Simulation summary

the aqueous cleavage of the Si-N bond of Si(NH2)F2-NHSiH3 (a cluster model of silicon nitride) by H2F3⁻ (3 further explicit waters, etchant at 1 mol/L, associative path) was studied in r²SCAN-D4/SMD//B3LYP-D4 (remark: this method missed its lab check; the change with temperature is unreliable; another path, with a much lower barrier, may be taken instead; ωB97M-V's Si-N barriers are far below those from measured etch rates), where its log10 of the Eyring rate per bond in s⁻¹ (80 °C, 1 mol/L of etchant) equals 7.6.
The silicon-vacancy pair (Si_Hf–Vac_O) in baddeleyite-type HfO2 (on the O site with 3 Hf neighbours at a mean 2.08 Å, net spin 1 μB at charge -1 and 0 μB at charge -2) was studied in hybrid DFT (HSE06) (remark: the host also self-traps holes; such energies were too low in their lab check), where its vertical emission energy if radiative (hole capture at charge -2) equals 4.40 eV.
Within hybrid DFT (HSE06), Ca on Y's site next to N on O's site in cubic Y2O3 [Ia-3] (charge +2, spin 1, on the Y site with 6 O at a mean 2.28 Å, about C1 symmetry, nucleus: Y with 6 O at 2.13 to 2.62 Å, 3.37 Å from the atom with the most spin) (remark: the isotropic part lacks core polarization) is found to have a principal ⁸⁹Y hyperfine value (smallest in size) of -2.04 MHz, a principal ⁸⁹Y hyperfine value (middle in size) of -2.05 MHz and a principal ⁸⁹Y hyperfine value (largest in size) of -3.73 MHz.
The reaction O-Zr(C5H5)(NMe2)2* → O-ZrH(C5H5)(NMe2)* + MeN=CH2 (β-hydride elimination; following O-H* + ZrCp(NMe2)3 → O-Zr(C5H5)(NMe2)2* + HNMe2; the grafted Zr is bonded to two O of the surface) on hydroxylated monoclinic ZrO2(-111), with 4.5 bridging OH per nm² (1.33 nm² cell) was studied in ωB97M-V//r²SCAN+rVV10 (remark: not checked against measurements; a lower path may exist; the saddle may be that of another motion), where its activation barrier equals 2.28 eV and its reverse barrier (from the adsorbed products) equals 1.37 eV.
A Ga atom (neighbours O at 1.83, 1.85 and 1.87 Å; H at 1.63 Å; nearest metal Zn at 2.97 Å; 1.63 Å from the defect) at an O vacancy holding two H (charge 0; as two H on metals; the missing O was bonded to 1 In, 1 Ga and 2 Zn; nearest metals Ga at 1.8 Å, Zn at 2.1 Å, In at 2.4 Å, Zn at 2.6 Å and Ga at 3.3 Å) in amorphous In-Ga-Zn-O (In:Ga:Zn = 1:1:4) was studied in r²SCAN ΔSCF (remark: not checked against measurements; a learned potential made the glass), where its core-level Ga 2p binding-energy shift (relative to its element's mean in the defect-free film) equals 0.32 eV.
Within optB88-vdW//rev-vdW-DF2, the reaction Ru(dmbd)(CO)3* → Ru(CO)3* + dmbd* on Al/Ru-terminated RuAl(110) (dmbd: 2,3-dimethylbutadiene) (remark: this method puts whole depositions too far uphill) is found to have a reaction energy (each species adsorbed separately) of -1.19 eV.
Within r²SCAN-D4//ωB97X-D3(BJ), the homogeneous gas reaction Sn(CH3)4 + CF3 → Sn(CH2)(CH3)3 + CHF3 (abstraction route) (remark: the same calculation in ωB97M-V missed its lab check on activation energies) is found to have an activation enthalpy at 298 K (from separated reactants, doublet path) of 20.3 kJ/mol.
Within LC-ωPBE-D3(BJ)/SMD//B3LYP-D4, H3O⁺-driven hydrolytic Si–C bond breaking in aqueous solution for Si(OH)3–C2H5, a cluster model of an unexposed or plasma-treated low-k film (3 further explicit waters, etchant at 1 mol/L, dissociative path) (remark: this method missed its lab check; probably too high, as the hydronium must stay beside the bond) is found to have a Gibbs energy of the reactant complex relative to the separated reactants (25 °C) of 29.7 kJ/mol, a Gibbs energy of the first transition state relative to the separated reactants (Si-C breaks and H transfer, 25 °C) of 173.4 kJ/mol, a Gibbs energy of the intermediate relative to the separated reactants (with the bond broken and nothing in its place, 25 °C) of 134.7 kJ/mol and a Gibbs energy of the product complex relative to the separated reactants (25 °C) of -53.5 kJ/mol.
An O atom (bonded to 2 In and 1 Ga; 3.94 Å from the defect) at an O vacancy with one H 3.7 Å away (charge -1; as H on metal; the missing O was bonded to 2 In and 2 Zn; the metals nearest to the vacant site are Zn at 1.8 Å, In at 2.0 Å, Zn at 2.3 Å, In at 2.7 Å and In at 3.4 Å) in amorphous In-Ga-Zn-O (In:Ga:Zn = 5:1:6) was studied in DFT (r2SCAN) (remark: not checked against measurements; a learned potential made the glass; it may ionize in a larger cell; metals trap two of the electrons, and in HSE06 such forms are almost never as stable as charge +1; without the cell's charged background, about 0.2 eV higher per unit of positive charge; with the core hole its sign may differ), where its initial-state O 1s binding-energy shift (relative to its element's mean in the defect-free film) equals -0.38 eV and its initial-state O 1s binding-energy shift (relative to the same atom without the defect) equals -0.15 eV.
Within DLPNO-CCSD(T)/CBS//B3LYP-D4 plus ωB97M-V/SMD solvation, the aqueous cleavage of the Si-H bond of SiH2(OH)-H by water (3 further explicit waters, in pure water, associative path) (remark: this method missed its lab check) is found to have a Gibbs energy of the reactant complex relative to the separated reactants (25 °C) of 12.3 kJ/mol, a Gibbs energy of the intermediate relative to the separated reactants (adduct, 25 °C) of 108.2 kJ/mol, a Gibbs energy of the second transition state relative to the separated reactants (Si-H breaks and H transfer, 25 °C) of 116.7 kJ/mol and a Gibbs energy of the product complex relative to the separated reactants (25 °C) of -73.3 kJ/mol.
the gas-phase protolysis TaH3Cp2 + CH3CH2OH → TaH2(CH3CH2O)Cp2 + H2 was studied in PBE0-D3(BJ)//ωB97X-D3(BJ) (remark: the same calculation in ωB97M-V missed its lab check on activation energies), where its activation enthalpy at 298 K (from separated reactants, singlet path) equals 124.4 kJ/mol.
The nitrogen-phosphorus pair (N_O–P_Si) in hafnon (HfSiO4) (charge +1, spin 1/2, about Cs symmetry, nucleus: P with 3 O at 1.54 Å and 1 N at 1.63 Å, part of the defect, 1.63 Å from the atom with the most spin) was studied in hybrid DFT (HSE06) (remark: the isotropic part lacks core polarization), where its isotropic ³¹P hyperfine coupling a equals -88.2 MHz and its axial ³¹P hyperfine coupling b (A∥ = a + 2b) equals -2.19 MHz.